Simulation summary

crystal, symmetry, system, method, surface energy γ [J m-2]
WTaN2, Imm2, "(100)-oriented surface, 7.3 Å film", PET-MAD-S 1.6 (machine-learned potential), 2.45